{"compound": "Y2FeMoCSi2", "space_group": "Cm", "method": "DFT (PBEsol)", "ΔEf [eV per atom]": -0.67}
{"compound": "Y2Co4Si3P", "space_group": "P4mm", "method": "DFT (r2SCAN)", "ΔEf [eV per atom]": -0.87}
{"compound": "tetragonal MgGeS₂", "space_group": "P4/mmm, tetragonal", "method": "DFT (r2SCAN)", "ΔEf [eV per atom]": -0.90}
{"compound": "WAs", "space_group": "P4/nmm", "method": "hybrid DFT (HSE06)", "remark": "doubtful: it includes the strain energy of another functional's geometry", "ΔEf [eV per atom]": 0.10}
{"compound": "orthorhombic ordered SrTe₀.₂₅Se₀.₇₅", "space_group": "Imma, orthorhombic", "method": "hybrid DFT (HSE06)", "ΔEf [eV per atom]": -2.16}
{"compound": "rhombohedral GaZn₃Y₄", "space_group": "R3̄m, rhombohedral", "method": "DFT (LDA)", "remark": "doubtful: it includes the strain energy of another functional's geometry", "ΔEf [eV per atom]": -0.39}
{"compound": "orthorhombic Al₄Cu₂WNb", "space_group": "C222, orthorhombic", "system": "C222 ordering", "method": "r2SCAN+SOC", "remark": "doubtful: it includes the strain energy of another functional's geometry", "ΔEf [eV per atom]": -0.11}
{"compound": "Hf3S5Te", "space_group": "P3m1", "method": "TM", "remark": "doubtful: it includes the strain energy of another functional's geometry", "ΔEf [eV per atom]": -1.53}
{"compound": "YNbN2", "space_group": "P-6m2", "method": "DFT (PBEsol)", "ΔEf [eV per atom]": -1.51}
{"compound": "monoclinic BiGa₂Pd₈", "space_group": "C2/m, monoclinic", "method": "SevenNet-0 (machine-learned potential)", "ΔEf [eV per atom]": -0.44}
{"compound": "monoclinic Al₃Y₂Si₂", "space_group": "C2/m, monoclinic", "method": "mBEEF", "ΔEf [eV per atom]": -0.56}
{"compound": "MnZn3Te2Se2", "space_group": "Cmm2", "method": "SevenNet-l3i5 (machine-learned potential)", "remark": "not the ground state", "ΔEf [eV per atom]": -0.47}
{"compound": "triclinic Sb₄As₂SeS₂", "space_group": "P1̄, triclinic", "system": "P1̄ ordering", "method": "DFT (r2SCAN)", "remark": "doubtful: it includes the strain energy of another functional's geometry", "ΔEf [eV per atom]": -0.07}
{"compound": "PdCu4Ni2", "space_group": "P-1", "method": "DFT (PBEsol)", "ΔEf [eV per atom]": 0.00}
{"compound": "tetragonal NbTiC₂", "space_group": "P4/mmm, tetragonal", "method": "MACE-MPA-0 (machine-learned potential)", "ΔEf [eV per atom]": -0.74}
{"compound": "Ti3Ru2Ga3", "space_group": "P-62m", "method": "DFT (PBEsol)", "ΔEf [eV per atom]": -0.49}
{"compound": "monoclinic NiCoF₅", "space_group": "C2/c, monoclinic", "method": "PBE+U", "ΔEf [eV per atom]": -2.21}
{"compound": "monoclinic Bi₂Sc₄La₂S", "space_group": "Cm, monoclinic", "method": "DFT (LDA)", "remark": "doubtful: it includes the strain energy of another functional's geometry", "ΔEf [eV per atom]": -0.83}
{"compound": "rhombohedral Ga₆InP₇", "space_group": "R3, rhombohedral", "method": "MACE-MPA-0+D3(BJ) (machine-learned potential)", "ΔEf [eV per atom]": -0.37}
{"compound": "orthorhombic AlHgZr₂", "space_group": "Cmmm, orthorhombic", "method": "RPA@r2SCAN", "ΔEf [eV per atom]": -0.35}
{"compound": "trigonal CuMgS₂", "space_group": "P3m1, trigonal", "method": "SCAN+rVV10", "ΔEf [eV per atom]": -0.89}
{"compound": "rhombohedral Bi₂Au₃KRb₂", "space_group": "R3̄m, rhombohedral", "method": "DFT (PBEsol)", "ΔEf [eV per atom]": -0.31}
{"compound": "trigonal Pt₂Hf₂VS₁₀", "space_group": "P3̄m1, trigonal", "method": "MACE-MPA-0+D3(BJ) (machine-learned potential)", "ΔEf [eV per atom]": -1.00}
{"compound": "tetragonal MoZr₂Mg", "space_group": "P4/mmm, tetragonal", "method": "DFT (PBEsol)", "ΔEf [eV per atom]": -0.01}
{"compound": "hexagonal WCrB₄", "space_group": "P6/mmm, hexagonal", "method": "MS-PBEl", "remark": "doubtful", "ΔEf [eV per atom]": -0.18}
{"compound": "orthorhombic Ru₂MnY₂", "space_group": "Immm, orthorhombic", "method": "DFT (r2SCAN)", "ΔEf [eV per atom]": -0.31}
{"compound": "monoclinic NbHfO₄", "space_group": "Pc, monoclinic", "method": "DFT (PBEsol)", "ΔEf [eV per atom]": -3.09}
{"compound": "orthorhombic Ni₂Cr", "space_group": "Fmmm, orthorhombic", "method": "SevenNet-0 (machine-learned potential)", "remark": "doubtful: it relaxed to a cell whose proportions differ from the given one's by over 8%", "ΔEf [eV per atom]": -0.07}
{"compound": "tetragonal Cd₄Au", "space_group": "I4/mmm, tetragonal", "method": "hybrid DFT (HSE06)", "remark": "doubtful: it relaxed to a cell whose proportions differ from the given one's by over 8%", "ΔEf [eV per atom]": -0.06}
{"compound": "monoclinic CdCu₂SiS₃Se", "space_group": "Cm, monoclinic", "method": "vdW-DF3-opt1", "ΔEf [eV per atom]": -0.54}
{"compound": "monoclinic Al₄Ga₂P₃As₃", "space_group": "Pm, monoclinic", "method": "DFT (LDA)", "remark": "doubtful: it includes the strain energy of another functional's geometry", "ΔEf [eV per atom]": -0.47}
{"compound": "monoclinic PtSn₂HfS₈", "space_group": "C2/m, monoclinic", "method": "rMS-RPBEl", "ΔEf [eV per atom]": -0.56}